Calculated properties

| Crystal | Symmetry | Theory | Result |
|---|---|---|---|
| Re2O5F | Cmmm | r2SCAN | D_calc 7.22 g/cc; decomposition energy (negative if stable) -27 meV/atom; cohesive energy Ec 5.63 eV/atom; DOS at EF 0.27 per eV per atom |
| Li2MgBeH6 (lithium magnesium beryllium hydride) | P2_1/m | r2SCAN | formation energy from the elements -0.28 eV/atom |